At the r²SCAN level, Al3As4Ga in P-43m (remark: signs depend on the cell's orientation) shows an ionic Pockels coefficient r41 of 0.66 pm/V.
At the r2SCAN and r2SCAN+rVV10 level, GaInTe3 in Cc (remark: signs depend on the cell's orientation) shows an ionic Pockels coefficient r33 of -3.88 pm/V, an ionic Pockels coefficient r21 of -1.28 pm/V, an ionic Pockels coefficient r62 of -0.77 pm/V, an ionic Pockels coefficient r23 of 2.42 pm/V, an ionic Pockels coefficient r42 of 0.72 pm/V and an ionic Pockels coefficient r51 of 0.39 pm/V.
According to r²SCAN, CuAlGeS4 in I-4 (remark: signs depend on the cell's orientation) has an ionic Pockels coefficient r41 of 1.01 pm/V, an ionic Pockels coefficient r63 of 0.29 pm/V, an ionic Pockels coefficient r51 of -0.21 pm/V and an ionic Pockels coefficient r13 of 0.14 pm/V.
According to r²SCAN, AsGaO3 in Cm (remark: signs depend on the cell's orientation) has an ionic Pockels coefficient r33 of 2.01 pm/V, an ionic Pockels coefficient r11 of -2.19 pm/V, an ionic Pockels coefficient r21 of -1.17 pm/V, an ionic Pockels coefficient r62 of -1.11 pm/V, an ionic Pockels coefficient r53 of -0.49 pm/V and an ionic Pockels coefficient r23 of 0.69 pm/V.
According to r²SCAN, wurtzite beryllium monosulfide in P63mc (remark: signs depend on the cell's orientation) has an ionic Pockels coefficient r33 of 1.06 pm/V, an ionic Pockels coefficient r13 of -0.40 pm/V and an ionic Pockels coefficient r51 of -0.33 pm/V.
According to r2SCAN and r2SCAN+rVV10, AuSe2Y in Pmn21 (remark: signs depend on the cell's orientation) has an ionic Pockels coefficient r23 of -1.67 pm/V, an ionic Pockels coefficient r42 of -0.77 pm/V, an ionic Pockels coefficient r13 of -0.80 pm/V, an ionic Pockels coefficient r33 of -0.59 pm/V and an ionic Pockels coefficient r51 of -0.40 pm/V.
At the r2SCAN and r2SCAN+rVV10 level, SrS2O6 in R3 (remark: signs depend on the cell's orientation) shows an ionic Pockels coefficient r22 of -1.74 pm/V, an ionic Pockels coefficient r33 of -0.14 pm/V, an ionic Pockels coefficient r13 of 0.20 pm/V, an ionic Pockels coefficient r51 of 0.09 pm/V, an ionic Pockels coefficient r41 of 0.09 pm/V and an ionic Pockels coefficient r11 of -0.01 pm/V.
At the r²SCAN level, Ag2CdS3SiTe in Cm (remark: signs depend on the cell's orientation) shows an ionic Pockels coefficient r51 of -1.18 pm/V, an ionic Pockels coefficient r13 of -0.98 pm/V, an ionic Pockels coefficient r42 of 1.67 pm/V, an ionic Pockels coefficient r53 of 0.08 pm/V, an ionic Pockels coefficient r11 of -0.22 pm/V and an ionic Pockels coefficient r31 of 0.31 pm/V.
According to r2SCAN and r2SCAN+rVV10, BiMgPSr2 in Cmc21 (remark: signs depend on the cell's orientation) has an ionic Pockels coefficient r23 of 1.63 pm/V, an ionic Pockels coefficient r42 of 0.73 pm/V, an ionic Pockels coefficient r51 of -0.26 pm/V, an ionic Pockels coefficient r33 of -0.50 pm/V and an ionic Pockels coefficient r13 of 0.69 pm/V.
According to r2SCAN and r2SCAN+rVV10, AsIn3P2 in Cc (remark: signs depend on the cell's orientation) has an ionic Pockels coefficient r33 of -1.27 pm/V, an ionic Pockels coefficient r21 of -0.88 pm/V, an ionic Pockels coefficient r62 of -0.88 pm/V, an ionic Pockels coefficient r11 of 0.88 pm/V, an ionic Pockels coefficient r42 of 0.62 pm/V and an ionic Pockels coefficient r23 of 0.62 pm/V.
According to r²SCAN, Ag4HgGe2S7 in Cc (remark: signs depend on the cell's orientation) has an ionic Pockels coefficient r33 of 9.15 pm/V, an ionic Pockels coefficient r21 of 1.94 pm/V, an ionic Pockels coefficient r62 of 1.48 pm/V, an ionic Pockels coefficient r51 of -1.22 pm/V, an ionic Pockels coefficient r13 of -0.72 pm/V and an ionic Pockels coefficient r23 of 1.70 pm/V.
At the r2SCAN and r2SCAN+rVV10 level, iodine dioxide fluoride in P212121 (remark: signs depend on the cell's orientation) shows an ionic Pockels coefficient r63 of 7.77 pm/V, an ionic Pockels coefficient r52 of 6.78 pm/V and an ionic Pockels coefficient r41 of 4.24 pm/V.
At the r²SCAN level, AgBO4Si in I-4 (remark: signs depend on the cell's orientation) shows an ionic Pockels coefficient r51 of 0.52 pm/V, an ionic Pockels coefficient r13 of 0.37 pm/V, an ionic Pockels coefficient r63 of -0.08 pm/V and an ionic Pockels coefficient r41 of -0.09 pm/V.
At the r²SCAN level, Au2MgO16S4 in Fdd2 (remark: signs depend on the cell's orientation) shows an ionic Pockels coefficient r13 of -0.62 pm/V, an ionic Pockels coefficient r33 of -0.57 pm/V, an ionic Pockels coefficient r51 of 0.22 pm/V, an ionic Pockels coefficient r23 of -0.22 pm/V and an ionic Pockels coefficient r42 of 0.30 pm/V.
According to r2SCAN and r2SCAN+rVV10, Hf2S3Se3 in Pm (remark: signs depend on the cell's orientation) has an ionic Pockels coefficient r11 of 0.72 pm/V, an ionic Pockels coefficient r51 of 0.00 pm/V, an ionic Pockels coefficient r13 of -0.14 pm/V, an ionic Pockels coefficient r62 of 0.23 pm/V, an ionic Pockels coefficient r33 of 0.40 pm/V and an ionic Pockels coefficient r31 of 0.24 pm/V.
At the r²SCAN level, Ca2LaSbO6 in Pc (remark: signs depend on the cell's orientation) shows an ionic Pockels coefficient r23 of -1.34 pm/V, an ionic Pockels coefficient r51 of 1.23 pm/V, an ionic Pockels coefficient r42 of -1.15 pm/V, an ionic Pockels coefficient r13 of 1.03 pm/V, an ionic Pockels coefficient r11 of -1.22 pm/V and an ionic Pockels coefficient r31 of 1.16 pm/V.